Ru(0001) (clean) vs. a-HfO2 (6.7 OH nm⁻²), initial uptake of (cyclopentadienyl)tris(dimethylamido)hafnium after the inhibitor thiophene (100 Pa; a full layer wherever it stays), precursor pressure at the surface 10 Pa by transition-state theory on r2SCAN+rVV10 (no better than guessing on published processes) (remark: this method missed its lab check on sticking probabilities; first steps on ideal surfaces, not a film's selectivity; one patch of a glass that a learned potential made; this approach missed its lab check on selectivity; uptake on Ru(0001) is rough) => log10 of the uptake selectivity for Ru(0001) over HfO2 (ratio of rates) at 150 °C -5.9, log10 of the uptake selectivity for Ru(0001) over HfO2 (ratio of rates) at 250 °C -6.9, log10 of the uptake selectivity for Ru(0001) over HfO2 (ratio of rates) at 350 °C -7.5